Calculated properties

monoclinic LiTlCe₂Br₈ in No. 10 by r2SCAN+U shifted to the HSE06 gap => index of refraction at 38° to the a-axis for a wavelength of 589 nm 1.77, n (E ∥ b, λ = 589 nm) 1.85, RI at 589 nm (42° from the c axis) 1.85
trigonal ordered Cs₁.₅K₀.₅SeO₃ in No. 164 by r2SCAN shifted to the HSE06 gap => ordinary index no at 589 nm (E ⊥ c) 1.72, n (E ∥ c, λ = 589 nm) 1.64